{"compound": "monoclinic GeH4", "space_group": "C2/c", "system": "2 GPa", "method": "PBE0", "calculated band gap Eg [eV]": 6.82}
{"compound": "tetragonal TaAs", "space_group": "I4_1md", "system": "sheared by +5.4% between the [110] and [001] axes", "method": "r²SCAN", "calculated band gap Eg [eV]": 0.00}
{"compound": "Te2PtS6", "space_group": "C2/m", "system": "+1.5% uniaxial strain along [010]", "method": "HSE06+D3", "calculated band gap Eg [eV]": 1.34}
{"compound": "orthorhombic CSe2", "space_group": "Pbcn", "system": "3 GPa", "method": "HSE06+D3", "calculated band gap Eg [eV]": 2.10}